First-principles data

Task: estimate the DFT (r2SCAN) result for SrAc$_2$MoO$_6$ in #14.
Answer: maximum local magnetic moment 1.06 μ_B, volume magnetization μ$_{0M}$ 0.00 T and energy of the lowest non-ferromagnetic order relative to the ferromagnetic state -5 meV per magnetic atom

Task: estimate the linear response in r2SCAN result for Sc$_3$CoC$_4$ in #71 (spin-orbit: if heavy).
Answer: λ$_{ep}$ (r2SCAN, with any SOC correction) 0.39